1. Ca2Rh6B (Fm-3m, #225), (111) slab, d_slab = 14.0 Å: r²SCAN average distance from each atom to its closest neighbor 2.265 Å, vertical distance between the film's topmost and bottommost nuclei 12.53 Å, shortest interatomic distance 2.073 Å
2. Pd3Ag4 (Immm), (010) surface, 7.9 Å film: r²SCAN average distance from each atom to its closest neighbor 2.776 Å, vertical distance between the film's topmost and bottommost nuclei 6.140 Å, shortest interatomic distance 2.717 Å
3. Hf10Ga6C (P-31m, #162), (11-20) slab, d_slab = 7.9 Å: r²SCAN average distance from each atom to its closest neighbor 2.540 Å, vertical distance between the film's topmost and bottommost nuclei 7.004 Å, shortest interatomic distance 2.218 Å
4. Sc8Hf2Zr (P-1), (001) surface, 13.7 Å film: r²SCAN average distance from each atom to its closest neighbor 3.088 Å, vertical distance between the film's topmost and bottommost nuclei 12.97 Å, shortest interatomic distance 2.970 Å
5. Ta2CoSi2 (C2/m, #12), (100) slab, d_slab = 12.6 Å: r²SCAN average distance from each atom to its closest neighbor 2.393 Å, vertical distance between the film's topmost and bottommost nuclei 12.05 Å, shortest interatomic distance 2.164 Å
6. NiCu5 (C2/m, #12), (100) slab, d_slab = 7.5 Å: r²SCAN average distance from each atom to its closest neighbor 2.443 Å, vertical distance between the film's topmost and bottommost nuclei 6.131 Å, shortest interatomic distance 2.429 Å
7. MgZnBi (C2/m, #12), 2D form, 3-layer stack: rVV10 average distance from each atom to its closest neighbor 2.769 Å, out-of-plane distance between the outermost atoms 19.51 Å, mean layer spacing 7.428 Å
8. SrRhO6I (P312, #149), (11-20) slab, d_slab = 5.2 Å: HSE06 average distance from each atom to its closest neighbor 1.883 Å, vertical distance between the film's topmost and bottommost nuclei 4.172 Å, shortest interatomic distance 1.755 Å
9. Ag3Ga2 (R-3, #148), (10-11) slab, d_slab = 12.0 Å: r²SCAN average distance from each atom to its closest neighbor 2.665 Å, vertical distance between the film's topmost and bottommost nuclei 10.47 Å, shortest interatomic distance 2.593 Å
10. Fe2Al3 (I4/mmm, #139), (001) slab, d_slab = 14.2 Å: PBEsol average distance from each atom to its closest neighbor 2.415 Å, vertical distance between the film's topmost and bottommost nuclei 12.38 Å, shortest interatomic distance 2.378 Å
11. RuPdO4 (Cmmm, #65), (100) slab, d_slab = 9.5 Å: r²SCAN average distance from each atom to its closest neighbor 1.931 Å, vertical distance between the film's topmost and bottommost nuclei 8.828 Å, shortest interatomic distance 1.809 Å
12. TiV5 (Cmmm, #65), (100) slab, d_slab = 6.5 Å: r²SCAN average distance from each atom to its closest neighbor 2.534 Å, vertical distance between the film's topmost and bottommost nuclei 4.277 Å, shortest interatomic distance 2.494 Å